[DFT-r2SCAN] monoclinic GaNbO4 (space group P21/c, no. 14), cell parameters taken from AlNbO4: effective mass of electrons = 0.93 m0
[PBE+D4] cubic LaAlO3, ε = +3% along [110], all other strain components zero: effective mass of electrons = 0.57 m0
[DFT-PBEsol] monoclinic Ca2TiPtO6 (space group C2/m, no. 12): effective mass of electrons = 0.83 m0
[DFT-PBE] HfSi2O6 (space group C222), -2.4% biaxial strain in the (100) plane: effective mass of electrons = 0.56 m0
[PBE+D3(BJ)] GaBAsSb (space group R3m): effective mass of electrons = 0.30 m0
[GLLB-SC] monoclinic H4SnN2F2 (space group C2/m, no. 12), applied [001]–[010] shear of +0.75%: effective mass of electrons = 0.47 m0
[DFT-PBE] monoclinic In4GaAl3N8 (space group Cm, no. 8), ε_biax = +1% in the (001) plane: effective mass of electrons = 0.12 m0
[DFT-PBE] Cs2PtC2 (space group P-3m1), -0.75% biaxial strain in the (10-10) plane: effective mass of electrons = 0.33 m0
[DFT-PBE] rhombohedral ordered Mg0.5Zn0.5O (space group R3m, no. 160): effective mass of electrons = 0.24 m0
[DFT-r2SCAN] monoclinic Mg2C2O3Se3 (space group C2, no. 5) (remark: doubtful): effective mass of electrons = 1.93 m0
[DFT (LDA)] rhombohedral SnCdZn4O6 (space group R3, no. 146): effective mass of electrons = 1.36 m0
[DFT-PBEsol] tetragonal MgPb4Se2Te3 (space group I-4m2, no. 119): effective mass of electrons = 0.55 m0
[WC] cubic Cs2YAgF6 (space group Fm-3m, no. 225), +4.5% equibiaxial strain in (110), other strain components zero: effective mass of electrons = 0.53 m0
[DFT-PBEsol] monoclinic ordered Sc0.5In0.5N (space group C2/m, no. 12), ε_biax = +1% in the (001) plane: effective mass of electrons = 0.45 m0
[DFT-PBEsol] cubic ordered Al0.75In0.25N (space group Pm-3m, no. 221): effective mass of electrons = 0.35 m0
[DFT (LDA)] monoclinic GaAlO3 (space group Cm, no. 8): effective mass of electrons = 0.30 m0
[DFT-PBEsol] AlSb, ε_biax = +1.2% in the (111) plane: effective mass of electrons = 0.16 m0 [measured: unstrained AlSb (F-43m): electron mass = 0.39 m_e (300 K)]
[GLLB-SC] tetragonal BaTiO3 (space group P4mm): effective mass of electrons = 0.76 m0 [measured: electron mass = 6.5 m_e]
[DFT-PBE] orthorhombic Ba2OFCl (space group Cmme, no. 67): effective mass of electrons = 0.50 m0
[PBE+D3(BJ)] trigonal ordered GaTe0.25Se0.75 (space group P3m1, no. 156), -2.4% axial strain in the [11-20] direction (remark: doubtful): effective mass of electrons = 0.10 m0
[DFT-PBEsol] Cd2SeS (space group P-4m2), +2% uniaxial strain along [100]: effective mass of electrons = 0.08 m0
[DFT-PBE] orthorhombic GeSc2Se2Te2 (space group Imm2, no. 44) (remark: doubtful: the gap is so narrow that the bands may be inverted): effective mass of electrons = 0.38 m0
[DFT (LDA)] rhombohedral YIn4N5 (space group R-3m, no. 166): effective mass of electrons = 0.11 m0
[vdW-DF-cx] Ta3VO10 (space group Pm), +2.4% biaxial strain in the (001) plane (remark: doubtful): effective mass of electrons = 3.33 m0